breaking of the Si–N bond by an aqueous OH⁻ ion in a Si(OSiH3)3-NHSiH3 cluster representing silicon oxynitride, with 3 extra explicit water molecules and 1 M etchant, via an associative route by LC-ωPBE-D3(BJ)/SMD//B3LYP-D4 (remark: this method missed its lab check; ωB97M-V's Si-N barriers are far below those from measured etch rates) → activation free energy at 25 °C (largest rise from the reactants or any earlier minimum) 48.9 kJ mol⁻¹, base-10 logarithm of the per-bond Eyring rate in s⁻¹ at 25 °C and an etchant concentration of 1 mol L⁻¹ 4.2
isolated system of one neutral scandium atom and one neutral iron atom, lowest electronic state found, unrestricted calculation by scalar-relativistic r2SCAN → ⟨S²⟩ at 1.1 Å 0.75, ⟨S²⟩ at 1.2 Å 0.75, ⟨S²⟩ at 1.3 Å 0.75, ⟨S²⟩ at 1.4 Å 0.75, ⟨S²⟩ at 1.5 Å 0.76, ⟨S²⟩ at 1.6 Å 1.01
Pd2PbBi in Cm, relaxed using the r2SCAN functional, c the shortest axis and b the longest by r2SCAN + Boltzmann transport with a constant mean free path (remark: not checked against measurements) → three-axis-averaged transverse orbital Δρ/ρ(0) at Bℓ = 100 T nm (ℓ the mean free path) 2.7 %, three-axis-averaged transverse orbital Δρ/ρ(0) at Bℓ = 1000 T nm (ℓ the mean free path) 53 %, longitudinal orbital magnetoresistance Δρ/ρ at Bℓ = 100 T nm, averaged over three axes 1.4 %, longitudinal orbital magnetoresistance Δρ/ρ at Bℓ = 1000 T nm, averaged over three axes 26 %
N2O(ads) → NO(ads) + N(ads) on the Ru(0001) surface by optB88-vdW//rev-vdW-DF2 (remark: not checked against measurements) → surface reaction energy ΔE, each adsorbate in its own cell -2.15 eV
amorphous 10:1:1 indium-gallium-zinc oxide, In atom (neighbours O at 2.01, 2.10, 2.11 and 2.20 Å; H at 1.99 Å; nearest metal In at 3.06 Å; 1.99 Å from the defect) at an O vacancy holding two H (charge +2; as one H on metal and a hydroxyl; the missing O was bonded to 4 In; nearest metals In at 2.1 Å, In at 2.2 Å, In at 2.3 Å, In at 2.3 Å and In at 3.4 Å) by r2SCAN meta-GGA (remark: such values missed their lab check, which had only other elements; a learned potential made the glass) → C_Q (e²qQ/h) of ¹¹⁵In 211 MHz, ηQ 0.52
clean Pt(111), reaction MoCl5 → MoCl4* + Cl* at a full inhibitor layer of bis(dimethylamino)dimethylsilane (bound by SiMe2(NMe2)2 → SiC6H17N2* + ½ H2; 1.2 per nm²), less one molecule per cell,, 1.67 nm² supercell by rev-vdW-DF2//r2SCAN+rVV10 (remark: not checked against measurements) → ETS relative to the separated reactants -2.68 eV, TS energy on the inhibited surface relative to that on the uninhibited surface, each at its best site -0.33 eV, ΔEr for forming the adsorbed products from the non-interacting reactants -2.83 eV
ZrO2:Ce (6.25 cat%) in the monoclinic P21/c phase, εxx = εyy = +2% referred to the polar phase's (111) plane, this phase's own lowest-energy orientation, one SQS realization, Zr30Ce2O64 by DFT (PBEsol) (remark: not checked against measurements) → tr(ε^S)/3 (static, relative) 23.3, zero-frequency out-of-plane permittivity, strain-clamped, with long axis roughly 55° and twofold axis roughly 55° from the film normal and the normal in the obtuse monoclinic angle 23.9, direction-averaged optical permittivity 5.64, ε_min^S (static, smallest principal value) 19.8, middle eigenvalue of the static dielectric tensor at fixed strain 24.4, highest principal static relative permittivity at constant strain 25.6
Mo on free-standing 1L h-BN with a V_B under +2% biaxial strain (tensile) by r2SCAN+rVV10 (remark: this method missed its lab check) → binding strength at the deepest site, measured from the isolated atom (positive if bound) 9.29 eV, ETS (through-sheet penetration, free atom = 0) -7.50 eV, formation energy at the most stable site, referenced to bulk Mo -3.29 eV, formation energy of the pass-through transition state, referenced to bulk Mo -1.51 eV, energy relative to an adatom on the pristine sheet at its deepest site -9.03 eV, energy difference between the penetration transition state and an adatom on the pristine sheet, positive if the transition state is higher -7.25 eV
pristine (110) surface of NiAl, reaction H2 → H* + H*, 0.92 nm² supercell by optB88-vdW//r2SCAN+rVV10 (remark: r2SCAN+rVV10 missed its lab check on barriers) → activation energy from the adsorbed state 0.14 eV, ETS relative to the separated reactants 0.31 eV
the gas-phase dissociative ionization e⁻ + AlClBr → AlBr⁺ + Cl + 2 e⁻ by CCSD(T)//ωB97X-D3(BJ) (remark: not checked against measurements) → Eth (thermochemical, 0 K) 12.04 eV
bare tetragonal SrTiO3(001), SrO-ended, etch step CF4(g) → CF3 (on 1 O and 1 Sr) + F (on 4 Sr and 1 Ti) (CF4 breaking its C-F bond), 1.21 nm² cell by transition-state theory on HSE06-D3(BJ)//r2SCAN+rVV10 (remark: not checked against measurements) → log10 of the pseudo-first-order rate constant in s⁻¹ per free site, from the gas at 1 Torr and 25 °C -23.5, log10 of the pseudo-first-order rate constant in s⁻¹ per free site, from the gas at 1 Torr and 250 °C -12.4, log10 of the pseudo-first-order rate constant in s⁻¹ per free site, from the gas at 1 Torr and 600 °C -6.2, log10(k/s⁻¹) from the adsorbed state at 25 °C -17.1, log10(k/s⁻¹) from the adsorbed state at 250 °C -4.6, log10(k/s⁻¹) from the adsorbed state at 600 °C 2.2
iPr-dad adsorbed on Al/Co-terminated CoAl(110), iPr-dad: 1,4-diisopropyl-1,4-diazabutadiene by optB88-vdW//rev-vdW-DF2 (remark: the same calculation in rev-vdW-DF2 missed its lab check on binding energies) → harmonic free energy of adsorption at 10 Pa and 200 °C -1.64 eV, harmonic free energy of adsorption at 10 Pa and 300 °C -1.31 eV, harmonic free energy of adsorption at 10 Pa and 400 °C -0.99 eV
N2H4* → NH2NH* + H* on Ir(111) already carrying 13.6 × 10¹⁴ F adatoms/cm², surface cell area 1.03 nm² by RPBE//rev-vdW-DF2 (remark: any barrier to entering the layer is left out) → saddle-point energy with respect to the gaseous reactant -0.72 eV
amorphous 2:1:1 indium-gallium-zinc oxide, O atom (bonded to 3 In and 1 Zn; to 1 In, 1 Ga and 1 Zn without the defect; 3.36 Å from the defect) at interstitial H (charge -1; as a hydroxyl; nearest metals Ga at 2.4 Å, Zn at 2.6 Å, Ga at 2.6 Å, Ga at 2.6 Å and In at 2.9 Å) by HSE06 on r2SCAN geometries (remark: such values missed their lab check; a learned potential made the glass; the structure isn't a minimum in HSE06; metals trap two of the electrons, and in HSE06 such forms are almost never as stable as charge +1; includes a lasting rearrangement of the glass) → ¹⁷O quadrupole coupling constant (C_Q) -0.84 MHz
dissociation of WF4(NH2) into WF3(NH2) and F in the gas phase by B2GP-PLYP-D3(BJ)//ωB97X-D3(BJ) (remark: not checked against measurements) → BDE at 0 K 5.29 eV
interstitial H near SiO2 on Si-strained Si0.75Ge0.25(110), 0.1 Å into the Si0.75Ge0.25 from interface 2, bonded to 1 O at charge +1, bonded to 1 Si at charge -1 by HSE06 hybrid DFT (remark: one site in one model; a metastable level; its depth differs with its charge; this method missed its lab check; includes rebonding) → ΔQ between the relaxed geometries of charge states +1 and 0 6.0 amu^½ Å